DFT results

r2SCAN+rVV10 gives CuAlTe2 (I-42d) a field gradient Vzz (Cu) of 0.38 ×10²¹ V/m², a field gradient's asymmetry (Cu) of 0.00, a quadrupole coupling size (Cu) of 2.00 MHz, a highest NQR line (Cu) of 0.998 MHz, a field gradient Vzz (Al) of -0.022 ×10²¹ V/m² and a field gradient's asymmetry (Al) of 0.00. r2SCAN gives Na<sub>4</sub>SmDy<sub>3</sub>S<sub>8</sub> (R-3m, #166) a mean electron effective mass of 0.59 m_e. r2SCAN+rVV10 gives CsAgThSe<sub>3</sub> (Cmcm, #63) a calculated least direct gap with spin-orbit coupling of 2.40 eV. r2SCAN predicts that NiPd4Pt2 (Cmmm) has a magnetisation of 0.24 T and a spin polarisation at Fermi level of -20 %. r2SCAN gives Y<sub>4</sub>Mg<sub>5</sub>Zr (P4/mmm, #123) a calculated band gap of 0.0 eV. r2SCAN+rVV10 gives Eu2SeI2 (R-3m) a sizes of spin moments (with spin-orbit coupling, Eu) of 6.84 μB and a net spin moment (with spin-orbit coupling) of 13.96 μB per formula unit. HSE06 gives LiTaFeGe (F-43m) a calculated least direct gap of 2.28 eV, a calculated band gap with spin-orbit coupling of 1.57 eV and a calculated least direct gap with spin-orbit coupling of 2.18 eV. r2SCAN predicts that GdBCO (GdBCO) has a quadrupole coupling size (Gd) of 199 MHz and a highest NQR line (Gd) of 104 MHz.